{"formula": "non-crystalline In–Ga–Zn oxide with [In]:[Ga]:[Zn] = 4:1:1", "case": "O atom (bonded to 2 In and 1 Ga; 2.10 Å from the defect) at interstitial H (charge -1; as a hydroxyl; nearest metals Zn at 2.4 Å, In at 2.7 Å, In at 3.1 Å, Ga at 3.1 Å and Ga at 3.2 Å)", "xc": "r2SCAN meta-GGA", "remark": "not checked against measurements; a learned potential made the glass; it may ionize in a larger cell; metals trap two of the electrons, and in HSE06 such forms are almost never as stable as charge +1; includes a lasting rearrangement of the glass; without the cell's charged background, about 0.2 eV higher per unit of positive charge; with the core hole its sign may differ", "initial-state O 1s binding energy relative to the average for oxygen in the defect-free film [eV]": 0.29, "initial-state oxygen 1s core-electron binding energy minus that of the same atom without the defect [eV]": 0.21}
{"formula": "non-crystalline In–Ga–Zn oxide with [In]:[Ga]:[Zn] = 2:1:2", "case": "O atom (bonded to 1 Ga and 2 Zn; 3.44 Å from the defect) at an O vacancy (charge 0; the missing O was bonded to 2 In and 1 Zn; nearest metals In at 1.7 Å, In at 1.9 Å, Zn at 2.0 Å, Zn at 2.9 Å and Ga at 3.6 Å)", "xc": "r2SCAN meta-GGA", "remark": "not checked against measurements; a learned potential made the glass; with the core hole its sign may differ", "initial-state O 1s binding energy relative to the average for oxygen in the defect-free film [eV]": 0.06, "initial-state oxygen 1s core-electron binding energy minus that of the same atom without the defect [eV]": 0.02}